First-principles data

At the DFT-r2SCAN level, Pca2₁ Hf0.75Zr0.25O2 with 3.12% Sr on cation sites, compensated by vacancies on 1.56% of O sites (stress-free, one quasi-random Hf23Zr8SrO63 cell, single domain, axis 1 the long one and 3 along the polarization as counted from fluorite) (remark: not checked against measurements) shows a stiffness tensor element c44 of 90 GPa, a stiffness tensor element c55 of 83 GPa and a stiffness tensor element c66 of 119 GPa.
According to DFT-r2SCAN, 6.25 cat% Al-doped polar orthorhombic HfO2 (Pca21) with charge-compensating vacancies on 1.56% of the oxygen sites and dopants sequentially filling neighboring cation layers perpendicular to the c axis (stress-free, Hf30Al2O63 cell, single domain, axis 1 the long one and 3 along the polarization as counted from fluorite) (remark: not checked against measurements) has a stiffness tensor element c44 of 80 GPa, a stiffness tensor element c55 of 67 GPa and a stiffness tensor element c66 of 118 GPa.
According to DFT-PBEsol, polar orthorhombic (Pca21) ZrO2 with La on 12.5% of the cation sites and compensating vacancies on 3.12% of the O sites, with the dopants filling adjacent cation planes in turn, normal to the polar phase's a axis (stress-free, Zr28La4O62 cell, single domain, axis 1 the long one and 3 along the polarization as counted from fluorite) (remark: not checked against measurements; a more distorted form of the stress-free polar phase is lower) has a stiffness tensor element c44 of 56 GPa, a stiffness tensor element c55 of 55 GPa and a stiffness tensor element c66 of 66 GPa.
At the DFT-HSE06 level, Gd,Sc-codoped polar orthorhombic (Pca2_1) HfO2 with Gd on 3.12% and Sc on 3.12% of the cation sites and compensating vacancies on 1.56% of the O sites (stress-free, one quasi-random Hf30GdScO63 cell, single domain, axis 1 the long one and 3 along the polarization as counted from fluorite) (remark: not checked against measurements) shows a stiffness tensor element c44 of 92 GPa, a stiffness tensor element c55 of 82 GPa and a stiffness tensor element c66 of 122 GPa.
According to DFT (LDA), La,Nb-codoped polar orthorhombic Hf0.5Zr0.5O2 (Pca2₁) with 12.5% La and 12.5% Nb on the cation sites (stress-free, one quasi-random Hf12Zr12La4Nb4O64 cell, single domain, axis 1 the long one and 3 along the polarization as counted from fluorite) (remark: not checked against measurements; linear only in small strains) has a stiffness tensor element c44 of 80 GPa, a stiffness tensor element c55 of 74 GPa and a stiffness tensor element c66 of 113 GPa.
At the DFT (LDA) level, Pca2₁ HfO2 with 6.25% Sr on cation sites, compensated by vacancies on 3.12% of O sites ((001) film at -2% biaxial strain, one quasi-random Hf30Sr2O62 cell, single domain, axis 1 the long one and 3 along the polarization as counted from fluorite) (remark: not checked against measurements) shows a stiffness tensor element c44 of 94 GPa, a stiffness tensor element c55 of 93 GPa and a stiffness tensor element c66 of 126 GPa.
According to DFT-r2SCAN, polar orthorhombic (Pca21) HfO2 ((111) film at +3% biaxial strain, single domain, axis 1 the long one and 3 along the polarization as counted from fluorite) (remark: not checked against measurements) has a stiffness tensor element c44 of 83 GPa, a stiffness tensor element c55 of 33 GPa and a stiffness tensor element c66 of 98 GPa.
According to r²SCAN+rVV10, Pca2₁ Hf0.5Zr0.5O2 with 6.25% Ga on cation sites, compensated by vacancies on 1.56% of O sites (stress-free, one quasi-random Hf15Zr15Ga2O63 cell, single domain, axis 1 the long one and 3 along the polarization as counted from fluorite) (remark: not checked against measurements) has a stiffness tensor element c44 of 76 GPa, a stiffness tensor element c55 of 69 GPa and a stiffness tensor element c66 of 107 GPa.
According to r²SCAN+rVV10, the noncentrosymmetric orthorhombic Pca2₁ polymorph of Hf0.5Zr0.5O2 ((001) film at -2% biaxial strain, one quasi-random Hf16Zr16O64 cell, single domain, axis 1 the long one and 3 along the polarization as counted from fluorite) (remark: not checked against measurements) has a stiffness tensor element c44 of 97 GPa, a stiffness tensor element c55 of 107 GPa and a stiffness tensor element c66 of 154 GPa.
According to DFT (LDA), Si-substituted Pca2₁ Hf0.5Zr0.5O2, 6.25% of cation sites ((001) film at -2% biaxial strain, one quasi-random Hf15Zr15Si2O64 cell, single domain, axis 1 the long one and 3 along the polarization as counted from fluorite) (remark: not checked against measurements) has a stiffness tensor element c44 of 86 GPa, a stiffness tensor element c55 of 81 GPa and a stiffness tensor element c66 of 131 GPa.
At the r²SCAN+rVV10 level, polar orthorhombic (Pca21) Hf0.5Zr0.5O2 with Mg on 3.12% of the cation sites and compensating vacancies on 1.56% of the O sites ((111) film at -3% biaxial strain, one quasi-random Zr16Hf15MgO63 cell, single domain, axis 1 the long one and 3 along the polarization as counted from fluorite) (remark: not checked against measurements) shows a stiffness tensor element c44 of 89 GPa, a stiffness tensor element c55 of 94 GPa and a stiffness tensor element c66 of 129 GPa.
At the r²SCAN+rVV10 level, Pca2₁ Hf0.5Zr0.5O2 with 6.25% Sr on cation sites, compensated by vacancies on 3.12% of O sites ((111) film at +2% biaxial strain, one quasi-random Hf15Zr15Sr2O62 cell, single domain, axis 1 the long one and 3 along the polarization as counted from fluorite) (remark: not checked against measurements) shows a stiffness tensor element c44 of 75 GPa, a stiffness tensor element c55 of 55 GPa and a stiffness tensor element c66 of 69 GPa.
At the DFT-PBEsol level, polar orthorhombic (Pca21) ZrO2 with Ge on 6.25% of the cation sites ((111) film at -2% biaxial strain, one quasi-random Zr30Ge2O64 cell, single domain, axis 1 the long one and 3 along the polarization as counted from fluorite) (remark: not checked against measurements) shows a stiffness tensor element c44 of 75 GPa, a stiffness tensor element c55 of 55 GPa and a stiffness tensor element c66 of 103 GPa.
At the DFT-HSE06 level, La,Nb-codoped polar orthorhombic ZrO2 (Pca2₁) with 3.12% La and 3.12% Nb on the cation sites (stress-free, one quasi-random Zr30LaNbO64 cell, single domain, axis 1 the long one and 3 along the polarization as counted from fluorite) (remark: not checked against measurements) shows a stiffness tensor element c44 of 86 GPa, a stiffness tensor element c55 of 76 GPa and a stiffness tensor element c66 of 115 GPa.
At the r²SCAN+rVV10 level, Y,Ce-codoped polar orthorhombic (Pca2_1) ZrO2 with Y on 12.5% and Ce on 6.25% of the cation sites and compensating vacancies on 3.12% of the O sites (stress-free, one quasi-random Zr26Y4Ce2O62 cell, single domain, axis 1 the long one and 3 along the polarization as counted from fluorite) (remark: not checked against measurements; the polar phase is strongly distorted) shows a stiffness tensor element c44 of 62 GPa, a stiffness tensor element c55 of 65 GPa and a stiffness tensor element c66 of 81 GPa.
At the DFT-r2SCAN level, Pca2₁ HfO2 with 6.25% Mg on cation sites, compensated by vacancies on 3.12% of O sites ((001) film at 0% biaxial strain, one quasi-random Hf30Mg2O62 cell, single domain, axis 1 the long one and 3 along the polarization as counted from fluorite) (remark: not checked against measurements) shows a stiffness tensor element c44 of 80 GPa, a stiffness tensor element c55 of 79 GPa and a stiffness tensor element c66 of 109 GPa.
According to DFT-PBEsol, polar orthorhombic (Pca21) HfO2 with Gd on 6.25% of the cation sites and compensating vacancies on 1.56% of the O sites ((111) film at +1% biaxial strain, one quasi-random Hf30Gd2O63 cell, single domain, axis 1 the long one and 3 along the polarization as counted from fluorite) (remark: not checked against measurements) has a stiffness tensor element c44 of 82 GPa, a stiffness tensor element c55 of 71 GPa and a stiffness tensor element c66 of 109 GPa.
According to DFT (LDA), Pca2₁ ZrO2 with 6.25% Ba on cation sites, compensated by vacancies on 3.12% of O sites ((001) film at -2% biaxial strain, one quasi-random Zr30Ba2O62 cell, single domain, axis 1 the long one and 3 along the polarization as counted from fluorite) (remark: not checked against measurements) has a stiffness tensor element c44 of 85 GPa, a stiffness tensor element c55 of 87 GPa and a stiffness tensor element c66 of 116 GPa.
According to DFT-PBEsol, polar orthorhombic (Pca21) Hf0.5Zr0.5O2 with Zn on 6.25% of the cation sites and compensating vacancies on 3.12% of the O sites (stress-free, one quasi-random Hf15Zr15Zn2O62 cell, single domain, axis 1 the long one and 3 along the polarization as counted from fluorite) (remark: not checked against measurements) has a stiffness tensor element c44 of 69 GPa, a stiffness tensor element c55 of 72 GPa and a stiffness tensor element c66 of 97 GPa.
At the DFT-HSE06 level, polar orthorhombic (Pca21) HfO2 with Al on 12.5% of the cation sites and compensating vacancies on 3.12% of the O sites, with the dopants filling adjacent cation planes in turn, normal to the polar phase's c axis (stress-free, Hf28Al4O62 cell, single domain, axis 1 the long one and 3 along the polarization as counted from fluorite) (remark: not checked against measurements) shows a stiffness tensor element c44 of 72 GPa, a stiffness tensor element c55 of 17 GPa and a stiffness tensor element c66 of 94 GPa.
At the DFT-PBEsol level, Mg,Nb-codoped polar orthorhombic ZrO2 (Pca2₁) with 3.12% Mg and 6.25% Nb on the cation sites (stress-free, one quasi-random Zr29Nb2MgO64 cell, single domain, axis 1 the long one and 3 along the polarization as counted from fluorite) (remark: not checked against measurements) shows a stiffness tensor element c44 of 79 GPa, a stiffness tensor element c55 of 80 GPa and a stiffness tensor element c66 of 115 GPa.
At the DFT-r2SCAN level, polar orthorhombic (Pca21) HfO2 with Al on 6.25% of the cation sites and V on 6.25% of the cation sites (stress-free, one quasi-random Hf28Al2V2O64 cell, single domain, axis 1 the long one and 3 along the polarization as counted from fluorite) (remark: not checked against measurements) shows a stiffness tensor element c44 of 81 GPa, a stiffness tensor element c55 of 26 GPa and a stiffness tensor element c66 of 76 GPa.
According to DFT-PBEsol, Pca2₁ Hf0.5Zr0.5O2 with 12.5% Bi on cation sites, compensated by vacancies on 3.12% of O sites (stress-free, one quasi-random Hf14Zr14Bi4O62 cell, single domain, axis 1 the long one and 3 along the polarization as counted from fluorite) (remark: not checked against measurements) has a stiffness tensor element c44 of 74 GPa, a stiffness tensor element c55 of 41 GPa and a stiffness tensor element c66 of 93 GPa.
According to DFT-r2SCAN, Pca2₁ Hf0.5Zr0.5O2 with 6.25% Er on cation sites, compensated by vacancies on 1.56% of O sites ((001) film at +2% biaxial strain, one quasi-random Hf15Zr15Er2O63 cell, single domain, axis 1 the long one and 3 along the polarization as counted from fluorite) (remark: not checked against measurements) has a stiffness tensor element c44 of 79 GPa, a stiffness tensor element c55 of 54 GPa and a stiffness tensor element c66 of 90 GPa.
According to DFT (LDA), Pca2₁ HfO2 with 18.8% In on cation sites, compensated by vacancies on 4.69% of O sites (stress-free, one quasi-random Hf26In6O61 cell, single domain, axis 1 the long one and 3 along the polarization as counted from fluorite) (remark: not checked against measurements; the polar phase is strongly distorted) has a stiffness tensor element c44 of 59 GPa, a stiffness tensor element c55 of 54 GPa and a stiffness tensor element c66 of 91 GPa.
At the DFT-PBEsol level, Pca2₁ Hf0.5Zr0.5O2 with 6.25% Al on cation sites, compensated by vacancies on 1.56% of O sites ((111) film at 0% biaxial strain, one quasi-random Hf15Zr15Al2O63 cell, single domain, axis 1 the long one and 3 along the polarization as counted from fluorite) (remark: not checked against measurements) shows a stiffness tensor element c44 of 65 GPa, a stiffness tensor element c55 of 53 GPa and a stiffness tensor element c66 of 97 GPa.
At the DFT-PBEsol level, Nb-substituted orthorhombic Pca2_1 Hf0.5Zr0.5O2 (Nb on 12.5% of cation sites) compensated by vacancies on 3.12% of cation sites (stress-free, one quasi-random Zr14Hf13Nb4O64 cell, single domain, axis 1 the long one and 3 along the polarization as counted from fluorite) (remark: not checked against measurements) shows a stiffness tensor element c44 of 74 GPa, a stiffness tensor element c55 of 79 GPa and a stiffness tensor element c66 of 116 GPa.
At the DFT-PBEsol level, Pca2₁ HfO2 with 12.5% Y on cation sites, compensated by vacancies on 3.12% of O sites ((111) film at +2% biaxial strain, one quasi-random Hf28Y4O62 cell, single domain, axis 1 the long one and 3 along the polarization as counted from fluorite) (remark: not checked against measurements) shows a stiffness tensor element c44 of 56 GPa, a stiffness tensor element c55 of 48 GPa and a stiffness tensor element c66 of 74 GPa.
At the r²SCAN+rVV10 level, polar orthorhombic (Pca21) ZrO2 with Sr on 3.12% of the cation sites and compensating vacancies on 1.56% of the O sites ((001) film at 0% biaxial strain, one quasi-random Zr31SrO63 cell, single domain, axis 1 the long one and 3 along the polarization as counted from fluorite) (remark: not checked against measurements) shows a stiffness tensor element c44 of 84 GPa, a stiffness tensor element c55 of 81 GPa and a stiffness tensor element c66 of 113 GPa.
At the r²SCAN+rVV10 level, polar orthorhombic (Pca21) ZrO2 with Y on 6.25% of the cation sites and Ta on 6.25% of the cation sites (stress-free, one quasi-random Zr28Y2Ta2O64 cell, single domain, axis 1 the long one and 3 along the polarization as counted from fluorite) (remark: not checked against measurements) shows a stiffness tensor element c44 of 86 GPa, a stiffness tensor element c55 of 87 GPa and a stiffness tensor element c66 of 123 GPa.
According to r²SCAN+rVV10, In,Nb-codoped polar orthorhombic ZrO2 (Pca2₁) with 12.5% In and 12.5% Nb on the cation sites (stress-free, one quasi-random Zr24In4Nb4O64 cell, single domain, axis 1 the long one and 3 along the polarization as counted from fluorite) (remark: not checked against measurements) has a stiffness tensor element c44 of 82 GPa, a stiffness tensor element c55 of 78 GPa and a stiffness tensor element c66 of 115 GPa.
At the DFT-HSE06 level, polar orthorhombic (Pca21) Hf0.5Zr0.5O2 with S on 3.12% of the anion sites (stress-free, one quasi-random Hf16Zr16O62S2 cell, single domain, axis 1 the long one and 3 along the polarization as counted from fluorite) (remark: not checked against measurements) shows a stiffness tensor element c44 of 82 GPa, a stiffness tensor element c55 of 88 GPa and a stiffness tensor element c66 of 126 GPa.